Computed values

Crystal & System & Functional & Remark & Shift of the vacuum level from the unmodified surface, relative to the potential deep in the slab [eV] \\
\hline
rearranged form of fluorinated rutile TiO2(110), with terminal F and bridging F, after replacing 3.5 O per nm² by 2 F each & cell area 1.15 nm² & r2SCAN+rVV10 & a rebuilt layer, which a real surface needn't reach; sensitive to the slab's thickness & 0.34 \\
rearranged, fluorinated (10$\bar{1}$0) surface of wurtzite ZnO with fluorine on it, after adsorbing 3.0 molecules of HF per square nanometer & cell area 1.34 nm² & RPBE//r2SCAN+rVV10 & a rebuilt layer, which a real surface needn't reach & -0.46 \\
rearranged configuration of F-bearing a-Al$_{2}$O$_{3}$ after HF adsorption at 1.8 molecules/nm² & cell area 1.11 nm² & r2SCAN+rVV10 & a rebuilt layer, which a real surface needn't reach; one patch of a glass that a learned potential made & -0.35 \\
initially bare MgO(100), after replacing 0.7 O per nm² by 2 Br each & 1.41 nm² cell & RPBE//r2SCAN+rVV10 & - & 1.25 \\
F-covered InP(110) at a coverage of 12.2 F atoms/nm², starting from the clean surface & cell area 1.47 nm² & RPBE//r2SCAN+rVV10 & a rebuilt layer, which a real surface needn't reach; r2SCAN+rVV10 missed its lab check on level shifts & 0.85 \\
F-covered GaN(10$\bar{1}$0) at a coverage of 18.3 F atoms/nm², starting from the clean surface & cell area 0.99 nm² & r2SCAN+rVV10 & a rebuilt layer, which a real surface needn't reach & 2.71 \\
clean (2×2) adatom-reconstructed Si(111) surface, with rest atoms, after uptake of 10.4 H atoms/nm² & cell area 1.53 nm² & r2SCAN+rVV10 & a rebuilt layer, which a real surface needn't reach; this method missed its lab check on level shifts & -0.26 \\
HCl/SnO$_{2}$(110) (rutile, 4.7 molecules nm⁻² adsorbed on the clean surface) & cell area 1.29 nm² & r2SCAN+rVV10 & sensitive to the slab's thickness & 0.01 \\